First-principles data

Compound & System & Method & Remark & Energy relative to the polar orthorhombic Pca2_1 phase [meV per formula unit] \\
\hline
Lu,Ta:HfO$_2$, orthorhombic Pbcn, 3.12% Lu + 3.12% Ta on cation sites & zero external stress, random alloy modelled by one Hf$_{30}$LuTaO$_{64}$ SQS & r2SCAN+rVV10 & not checked against measurements & 62.5 \\
antipolar o-HfO$_2$ (Pbca) with 12.5% In cation substitution compensated by 3.12% vacancies on the O sublattice & zero external stress, random alloy modelled by one Hf$_{28}$In$_4$O$_{62}$ SQS & DFT-LDA & not checked against measurements & -10.1 \\
antipolar orthorhombic (Pbca) Hf$_{0.5}$Zr$_{0.5}$O$_2$ where Al occupies 6.25% of the cation sites and the O sublattice has 1.56% compensating and 1.56% uncompensated vacancies & zero external stress, random alloy modelled by one Hf$_{15}$Zr$_{15}$Al$_2$O$_{62}$ SQS & r2SCAN+rVV10 & not checked against measurements & 7.3 \\
antipolar Pbca ZrO$_2$ co-doped with 3.12% Gd and 3.12% Sc on the cation sublattice and charge-compensated by 1.56% vacancies on the O sublattice & zero external stress, random alloy modelled by one Zr$_{30}$GdScO$_{63}$ SQS & DFT-LDA & not checked against measurements & -8.5 \\
HfO$_2$:Al,Sc (P21/c monoclinic), Al on 6.25% and Sc on 6.25% of cation sites, compensating vacancies on 3.12% of O sites & zero external stress, random alloy modelled by one Hf$_{28}$Al$_2$Sc$_2$O$_{62}$ SQS & DFT (PBEsol) & not checked against measurements & -54.6 \\
Sc,Ta:HfO$_2$, orthorhombic Pbcn, 3.12% Sc + 3.12% Ta on cation sites & zero external stress, random alloy modelled by one Hf$_{30}$ScTaO$_{64}$ SQS & DFT (PBEsol) & not checked against measurements & 56.2 \\
P42/nmc tetragonal ZrO$_2$, La on 12.5% of cation sites, compensating O vacancies on 3.12% of O sites & zero external stress, random alloy modelled by one Zr$_{28}$La$_4$O$_{62}$ SQS & DFT (PBEsol) & the same calculation in r2SCAN+rVV10 missed its lab check; the polar phase is strongly distorted & -30.8 \\
tetragonal (P42/nmc) ZrO$_2$ co-doped with 12.5 at.% In and 12.5 at.% Nb (cation basis) & zero external stress, random alloy modelled by one Zr$_{24}$In$_4$Nb$_4$O$_{64}$ SQS & DFT (r2SCAN) & the same calculation in r2SCAN+rVV10 missed its lab check & 18.2 \\
Zn:Hf$_{0.5}$Zr$_{0.5}$O$_2$ in the non-polar Pbcn phase, with Zn on 3.12% of cation sites and compensating V_O on 1.56% of O sites & zero external stress, random alloy modelled by one Zr$_{16}$Hf$_{15}$ZnO$_{63}$ SQS & r2SCAN+rVV10 & not checked against measurements & 99.8 \\
antipolar Pbca phase of HfO$_2$ with Al and Nb substituted on 3.12% and 3.12% of the cation sites, respectively & zero external stress, random alloy modelled by one Hf$_{30}$AlNbO$_{64}$ SQS & DFT (r2SCAN) & not checked against measurements & -9.5 \\
tetragonal (P42/nmc) HfO2 with Ce on 25% of the cation sites & stress-free, one quasi-random Hf24Ce8O64 cell & HSE06 on r2SCAN+rVV10 geometries & the same calculation in r2SCAN+rVV10 missed its lab check; the tetragonal cell is distorted, and is tetragonal only on average & 17.2 \\
antipolar o-ZrO$_2$ (Pbca) with 6.25% Co cation substitution compensated by 3.12% vacancies on the O sublattice & zero external stress, random alloy modelled by one Zr$_{30}$Co$_2$O$_{62}$ SQS & DFT (PBEsol) & not checked against measurements & -7.5 \\
tetragonal (P42/nmc) ZrO2 with La on 3.12% of the cation sites and Nb on 3.12% of the cation sites & stress-free, one quasi-random Zr30LaNbO64 cell & DFT-LDA & the same calculation in r2SCAN+rVV10 missed its lab check & 4.6 \\
monoclinic Hf$_{0.5}$Zr$_{0.5}$O$_2$ (P21/c) alloyed with Al and Ta at 6.25% and 6.25% of the metal sites, respectively & zero external stress, random alloy modelled by one Hf$_{14}$Zr$_{14}$Al$_2$Ta$_2$O$_{64}$ SQS & r2SCAN+rVV10 & not checked against measurements & -38.7 \\
monoclinic (P21/c) ZrO2 with Be on 9.38% of the cation sites and compensating vacancies on 4.69% of the O sites & stress-free, one quasi-random Zr29Be3O61 cell & r2SCAN+rVV10 & not checked against measurements; a more distorted form of the stress-free polar phase is lower & -51.8 \\
tetragonal (P42/nmc) HfO$_2$ co-doped with 6.25 at.% In and 6.25 at.% Ta (cation basis) & zero external stress, random alloy modelled by one Hf$_{28}$In$_2$Ta$_2$O$_{64}$ SQS & r2SCAN+rVV10 & this method missed its lab check & 73.6 \\